DFT results

Mg3Ni2PdGa3 (P-6) by r2SCAN+rVV10 (remark: doubtful: it includes the strain energy of another functional's geometry) => ΔH_mix relative to MgPdGa (P-62m) and MgNiGa (P-62m) -9.469 meV per atom